{"formula": "C14H16B2F4N4", "sg": "No. 14", "xc": "r²SCAN+rVV10", "volume per atom [Å³ per atom]": 8.9}
{"formula": "Sr5CaMg4", "sg": "No. 123", "xc": "DFT (r2SCAN)", "volume per atom [Å³ per atom]": 39.5}